Within RPBE, the (041) surface of La2Rh2Au (space group Cmmm) (remark: on (041), next to Au, La and Rh) is found to have a final-state energy E_FS for N2 dissociation (adjacent fragments, RPBE) of 0.81 eV.

The (0001) surface plane of Ta2BS (space group P63/mmc) was studied in RPBE (remark: on (0001), next to B and Ta), where its final-state energy E_FS for N2 dissociation (adjacent fragments, RPBE) equals -0.41 eV.